Simulation summary

We ran vdW-DF2 on the (311) surface of purple plague (AuAl2) (5.4 Å film) and found that its WF is 4.59 eV.

We ran r2SCAN meta-GGA on an ultrathin sheet of VTe5 and found that its WF is 4.47 eV.

When a Ti4PtZn(101) slab (P4/mmm) (8.9 Å film) is calculated with r2SCAN meta-GGA, the WF is 3.17 eV.

We ran DFT-LDA on Cl at the S position (site 1 of 3) in a sheet of TaWS3Se (1 in 18) (remark: doubtful) and found that its WF is 5.73 eV.

We ran DFT (PBEsol) on a Hf3Zn2(110) slab (P4/mmm) (9.1 Å film) and found that its WF is 4.30 eV.

When a Ta3W2Mo3(010) slab (Immm) (11.2 Å film) is calculated with r2SCAN+SOC, the WF is 4.75 eV.

We ran r2SCAN meta-GGA on a Ga2GeBi(110) slab (I-42d) (10.6 Å film) and found that its WF is 4.50 eV.

We ran HSE06 hybrid DFT on the (010) surface of Sr3Zn2Sn4 (C2/m) (9.3 Å film) and found that its WF is 3.39 eV.

When a film, in (001) orientation, of niobium metal (about 14 Å thick) is calculated with DFT (PBEsol), the WF is 4.61 eV.

We ran DFT (PBEsol) on an Au3In4Sb2(010) slab (Immm) (4.7 Å film) and found that its WF is 4.45 eV.

We ran r2SCAN meta-GGA on a Sc8FeCu2(110) slab (C2/m) (8.9 Å film) and found that its WF is 3.22 eV.

When a film, in (110) orientation, of Ir4Zn5 (about 11 Å thick ({100} on the underlying cubic axes)) is calculated with DFT (PBEsol), the WF is 5.19 eV.

We ran HSE06 hybrid DFT on a film, in (001) orientation, of Mg2Pd2Ga3 (about 12 Å thick (on the ordered crystal's own axes), with In for the outermost Ga) and found that its WF is 3.86 eV.

When a RuPtZnAl(110) slab (F-43m) (17.0 Å film) is calculated with rev-vdW-DF2, the WF is 5.11 eV.

When a LaZn3Si(100) slab (I4mm) (6.2 Å film) is calculated with r2SCAN+SOC, the WF is 3.57 eV.

We ran HSE06 hybrid DFT on a CaNiIn2(001) slab (Cmcm) (7.5 Å film) and found that its WF is 3.87 eV.